{"compound": "CaAu₆In₅", "space_group": "C2/m, no. 12", "method": "r²SCAN", "plasma frequency [eV]": 5.26, "rms Fermi velocity [×10⁵ m/s]": 7.67, "resistivity times mean free path [×10⁻¹⁶ Ω m²]": 14.9, "lowest plasma frequency [eV]": 3.88, "highest plasma frequency [eV]": 5.99, "resistivity times mean free path along best axis [×10⁻¹⁶ Ω m²]": 12.0}
{"compound": "Sr₃Ir₂In₃", "space_group": "Cmcm, no. 63", "method": "r²SCAN", "calculated band gap [eV]": 0.0}
{"compound": "Sc₃Zn₂In", "space_group": "P4/mmm, no. 123", "method": "r²SCAN", "bulk modulus [GPa]": 79}
{"compound": "ZrTiW₄", "space_group": "F4̄3m, no. 216", "method": "r²SCAN", "interband ε2 (0.5 eV)": 15, "interband ε2 (0.75 eV)": 23, "interband ε2 (1 eV)": 32, "interband ε2 (1.25 eV)": 38, "interband ε2 (1.5 eV)": 35, "interband ε2 (2 eV)": 35}
{"compound": "Sc2NpPuO8", "space_group": "Cmmm", "method": "r²SCAN", "mean electron effective mass [electron masses]": 9.80}
{"compound": "SrMoSiO₅", "space_group": "C2/c, no. 15", "method": "r2SCAN+U shifted to the HSE06 gap", "refractive index at long wavelengths": 2.45, "electronic permittivity": 5.99, "birefringence at long wavelengths": 1.367, "birefringence at 589 nm": 1.271, "onset of direct absorption at 1 per μm [eV]": 1.30, "calculated onset above band gap [eV]": 0.02}
{"compound": "Zr₄InSnC₂", "space_group": "P6̄m2, no. 187", "method": "r²SCAN", "shear modulus [GPa]": 89.6, "Young's modulus [GPa]": 219, "Poisson ratio": 0.22, "density [g/cm³]": 7.08, "hydrostatic bulk modulus [GPa]": 132, "universal anisotropy index": 0.00}
{"compound": "TiPdAg", "space_group": "I4mm, no. 107", "method": "r²SCAN", "interband ε2 (0.5 eV)": 9.8, "interband ε2 (0.75 eV)": 22, "interband ε2 (1 eV)": 29, "interband ε2 (1.25 eV)": 30, "interband ε2 (1.5 eV)": 25, "interband ε2 (2 eV)": 17}
{"compound": "AgZn2", "space_group": "C2/m", "method": "r²SCAN", "mean Bader basin volume (Ag) [Å³]": 17.5, "mean Bader basin volume (Zn) [Å³]": 13.9}
{"compound": "CuRh₂F₁₁", "space_group": "Iba2, no. 45", "method": "r2SCAN+U+rVV10", "electrons per atom (filled shells, Cu 3d)": 9.1, "band centre from the valence band top (filled shells, Cu 3d) [eV]": -3.74, "electrons per atom (filled shells, Rh 4d)": 6.5, "band centre from the valence band top (filled shells, Rh 4d) [eV]": -3.90, "electrons per atom (filled shells, F 2p)": 5.5, "band centre from the valence band top (filled shells, F 2p) [eV]": -3.69}
{"compound": "La₅Cu₂Au₃Al₁₅", "space_group": "I4mm, no. 107", "method": "r²SCAN", "bulk modulus [GPa]": 89}
{"compound": "ZrRh4Al5", "space_group": "P4/mmm", "method": "r²SCAN", "reflectance (450 nm) [%]": 45, "reflectance (550 nm) [%]": 49, "reflectance (633 nm) [%]": 55, "reflectance (650 nm) [%]": 56}
{"compound": "Mo₁₅Se₁₉", "space_group": "P6₃/m, no. 176", "method": "r²SCAN", "shear modulus [GPa]": 18.2, "Young's modulus [GPa]": 46.7, "Poisson ratio": 0.29, "density [g/cm³]": 6.17, "hydrostatic bulk modulus [GPa]": 34.6, "universal anisotropy index": 1.1}
{"compound": "natrochalcite-type RbCu₂H₃Se₂O₁₀", "method": "r2SCAN+U", "energy above hull [meV/atom]": 0.0, "density [g/cm³]": 4.12}
{"compound": "K2Pt(CN)4I2", "space_group": "P21/c", "method": "r²SCAN", "elastic constant (C11) [GPa]": 26.7, "elastic constant (C12) [GPa]": 6.5, "elastic constant (C13) [GPa]": 12.6, "elastic constant (C22) [GPa]": 14.7, "elastic constant (C23) [GPa]": 6.8, "elastic constant (C33) [GPa]": 30.4}
{"compound": "Rb2NaCrBr6", "space_group": "Fm-3m", "method": "r2SCAN+U+rVV10", "formation energy [eV per atom]": -1.6}